First-principles data

- LaAgO2 [R-3m, #166]: a search for surface states (r2SCAN) calculated part of the gap that surface states fill 0.38 eV, calculated reach of filled surface states into the gap 0.38 eV, calculated reach of empty surface states into the gap 0.00 eV
- Cu2Al2W3MoO16 [P1]: a search for surface states (r2SCAN) (remark: may differ on a face or cut of like energy; a learned potential puts a cut that couldn't be used 0.25 J/m² lower) calculated part of the gap that surface states fill 0.03 eV, calculated reach of filled surface states into the gap 0.00 eV, calculated reach of empty surface states into the gap 0.02 eV
- CdSiP2 [I-42d]: a search for surface states (r2SCAN) (remark: may differ on a face or cut of like energy) calculated part of the gap that surface states fill 0.35 eV, calculated reach of filled surface states into the gap 0.00 eV, calculated reach of empty surface states into the gap 0.35 eV
- HfTe3O8 [Ia-3]: a search for surface states (r2SCAN) (remark: may differ on a face or cut of like energy; the crystal distorts in a learned potential) calculated part of the gap that surface states fill 0.59 eV, calculated reach of filled surface states into the gap 0.49 eV, calculated reach of empty surface states into the gap 0.10 eV
- CdAl2Te4 [I-42m]: a search for surface states (r2SCAN) (remark: may differ on a face or cut of like energy) calculated part of the gap that surface states fill 0.08 eV, calculated reach of filled surface states into the gap 0.08 eV, calculated reach of empty surface states into the gap 0.00 eV
- Mg6SbAsN2 [Pmma]: a search for surface states (r2SCAN+rVV10) (remark: may differ on a face or cut of like energy) calculated part of the gap that surface states fill 0.37 eV, calculated reach of filled surface states into the gap 0.04 eV, calculated reach of empty surface states into the gap 0.34 eV
- BeGeN2 [Pbam]: a search for surface states (r2SCAN) calculated part of the gap that surface states fill 0.04 eV, calculated reach of filled surface states into the gap 0.00 eV, calculated reach of empty surface states into the gap 0.04 eV
- Ca2SbI [R-3m]: a search for surface states (r2SCAN+rVV10) (remark: may differ on a face or cut of like energy) calculated part of the gap that surface states fill 0.00 eV, calculated reach of filled surface states into the gap 0.00 eV, calculated reach of empty surface states into the gap 0.00 eV
- Al4Ge3O12 [C2/m, #12]: a search for surface states (r2SCAN) calculated part of the gap that surface states fill 0.99 eV, calculated reach of filled surface states into the gap 0.64 eV, calculated reach of empty surface states into the gap 0.36 eV
- SrGeO2(OH)2 [Fdd2, #43]: a search for surface states (r2SCAN) (remark: may differ on a face or cut of like energy) calculated part of the gap that surface states fill 0.35 eV, calculated reach of filled surface states into the gap 0.35 eV, calculated reach of empty surface states into the gap 0.00 eV
- chalcopyrite CuAlS2 [I-42d]: a search for surface states (r2SCAN) (remark: may differ on a face or cut of like energy) calculated part of the gap that surface states fill 0.09 eV, calculated reach of filled surface states into the gap 0.00 eV, calculated reach of empty surface states into the gap 0.09 eV
- Sr5(AsO4)3F [P63/m, #176]: a search for surface states (r2SCAN) calculated part of the gap that surface states fill 0.18 eV, calculated reach of filled surface states into the gap 0.18 eV, calculated reach of empty surface states into the gap 0.00 eV
- B3 beryllium telluride: a search for surface states (r2SCAN+rVV10) calculated part of the gap that surface states fill 0.35 eV, calculated reach of filled surface states into the gap 0.00 eV, calculated reach of empty surface states into the gap 0.35 eV
- PoO(TeO3) [Pca21, #29]: a search for surface states (r2SCAN+rVV10) (remark: may differ on a face or cut of like energy; a learned potential puts a cut that couldn't be used 0.27 J/m² lower) calculated part of the gap that surface states fill 0.08 eV, calculated reach of filled surface states into the gap 0.08 eV, calculated reach of empty surface states into the gap 0.00 eV
- GeO(SO4) [C2/c, #15]: a search for surface states (r2SCAN) calculated part of the gap that surface states fill 0.53 eV, calculated reach of filled surface states into the gap 0.53 eV, calculated reach of empty surface states into the gap 0.01 eV
- AgMg2AlTe4 [I-42m, #121], face: (1 0 2): a search for surface states (r2SCAN+rVV10) calculated part of the gap that surface states fill 0.36 eV, calculated reach of filled surface states into the gap 0.17 eV, calculated reach of empty surface states into the gap 0.19 eV
- BeSi4O9 [C2]: a search for surface states (r2SCAN) (remark: may differ on a face or cut of like energy) calculated part of the gap that surface states fill 0.75 eV, calculated reach of filled surface states into the gap 0.32 eV, calculated reach of empty surface states into the gap 0.42 eV
- MgBeTe2 [Pna21]: a search for surface states (r2SCAN+rVV10) (remark: may differ on a face or cut of like energy) calculated part of the gap that surface states fill 0.03 eV, calculated reach of filled surface states into the gap 0.00 eV, calculated reach of empty surface states into the gap 0.03 eV
- zinc-blende aluminum arsenide: a search for surface states (r2SCAN) calculated part of the gap that surface states fill 0.49 eV, calculated reach of filled surface states into the gap 0.00 eV, calculated reach of empty surface states into the gap 0.49 eV
- Sc4Sn3O12 [P-1, #2]: a search for surface states (r2SCAN) (remark: may differ on a face or cut of like energy) calculated part of the gap that surface states fill 0.52 eV, calculated reach of filled surface states into the gap 0.30 eV, calculated reach of empty surface states into the gap 0.23 eV
- SrGa4O7 [P63/m, #176], face: (1 0 0): a search for surface states (r2SCAN) calculated part of the gap that surface states fill 0.49 eV, calculated reach of filled surface states into the gap 0.45 eV, calculated reach of empty surface states into the gap 0.04 eV
- CaHfN2 [P4/nmm, #129]: a search for surface states (r2SCAN) (remark: may differ on a face or cut of like energy) calculated part of the gap that surface states fill 0.10 eV, calculated reach of filled surface states into the gap 0.04 eV, calculated reach of empty surface states into the gap 0.06 eV
- AgMgBeAlTe4 [Pc, #7]: a search for surface states (r2SCAN+rVV10) calculated part of the gap that surface states fill 0.04 eV, calculated reach of empty surface states into the gap 0.04 eV
- Al2Se3 [Cc], face: (0 1 0): a search for surface states (r2SCAN) calculated part of the gap that surface states fill 0.35 eV, calculated reach of filled surface states into the gap 0.02 eV, calculated reach of empty surface states into the gap 0.32 eV